Simulation summary

* ordered Ta0.5Nb0.5W (Fm-3m, #225): r2SCAN+SOC mean atomic volume 16.8 Å^3/atom
* Cs2SnZn2Te4 (C2/m): PBEsol formation enthalpy -0.64 eV atom⁻¹
* Ca2SnO4 (Pbam), Ta substituting for Sn, 1 in 4: r²SCAN substitution energy E_sub -2.91 eV
* Zn2CdSTe2 (I-4m2, #119), (100) facet, 4.2 Å film: rMS-RPBEl (remark: doubtful: it includes the strain energy of another functional's geometry) surface energy σ 0.11 J m-2
* K3Ta2PbO9 (P-3m1): r2SCAN+rVV10 electronic density of states near the Fermi level (within about 0.4 eV) 0.454 states/eV per atom
* Ru2MoHf3 (P4/mmm, #123), (110) facet, 6.8 Å film: optB88-vdW vacuum work function 4.81 eV
* omega-phase Ti: PBEsol electronic density of states near the Fermi level (within about 0.4 eV) 1.144 states/eV per atom
* Co2MoTi3, (101)-cut slab, about 9 Å thick ({310} on the underlying cubic axes), with Ru for the outermost Co: PBEsol+DMFT largest persistent d-electron local moment in the paramagnet 0.328 μ_B, maximum equal-time d-shell moment 1.777 μ_B, quasiparticle mass enhancement 1.281
* ordered Hf2Ge0.5Si0.5 (P4/mcc, #124), (101) facet, 8.1 Å film: HSE06 (remark: doubtful: it includes the strain energy of another functional's geometry) surface energy σ 2.27 J m-2
* RhIr (Pmmn, #59), neutral iridium-site vacancy, 32-atom cell, Ir-rich: HSE06 (remark: doubtful: it includes the strain energy of another functional's geometry) formation energy E_f 2.23 eV
* A15 Nb3Ge (Pm-3n, #223), cobalt substitutional on germanium, 1 in 8: PBEsol electronic density of states near the Fermi level (within about 0.4 eV) 1.053 states/eV per atom
* In6AuNiCoPd (Pm, #6): PBEsol reflectance at 589 nm 58.65 %, refractive index at 589 nm 3.549, optical extinction coefficient at a wavelength of 589 nm 3.693, refractive index at 193 nm 0.936, optical extinction coefficient at a wavelength of 193 nm 2.025